Task: estimate the r2SCAN (VASP, on a learned potential's structure, cutoff ev: 450, mesh ang: 32, semicore: True) result for a (10-11) GB in ruthenium decorated with O in void 1, in a supercell 2 times the size of the base cell.
Answer: segregation energy per defect -0.84 eV

Q: What does r2SCAN (our DFT code, on a learned potential's structure, mesh ang: 24) give for a Σ3(112) grain boundary in W with Si for its roomy atom?
A: The segregation energy per defect is -0.23 eV and the boundary energy is 0.56 J/m².